Task: estimate the r2SCAN meta-GGA result for Cl at the Σ5 (210)[001] symmetric tilt grain boundary in bcc W (substituting on the most open W site, one solute atom per 0.90 nm²) (remark: this method missed its lab check; the solute relaxes over 1 Å off that site).
Answer: E_seg relative to a substitutional site in bulk W (negative if bound) -1.96 eV